crystal & system & method & remark & quadrupole coupling C_Q of ⁶⁷Zn [MHz] & field-gradient asymmetry η \\
\hline
amorphous InGaZnO4 with a low mass density of 5.53 g cm⁻³ & Zn atom (bonded to 4 O; 3.55 Å from the defect) at an O vacancy (charge +2; the missing O was bonded to 2 In, 1 Ga and 1 Zn; nearest metals Zn at 2.2 Å, In at 2.5 Å, In at 2.6 Å, Ga at 3.0 Å and Ga at 3.3 Å) & r2SCAN & such values missed their lab check; a learned potential made the glass; includes a lasting rearrangement of the glass & 20.2 & 0.80 \\